When fluorine substituting for oxygen in amorphous InGaZnO₄ with a low density of 5.24 g/cm³ (at the oxygen site bound to gallium at 1.84 and 1.84 Å and to zinc at 2.04 Å before defect formation) is calculated with DD-PBE0 (remark: a learned potential made the glass; not checked against measurements; one site in one model; the ion has left its site, so it's more like an interstitial near a neutral vacancy), the Ec − ε(1+/1-) is 0.03 eV.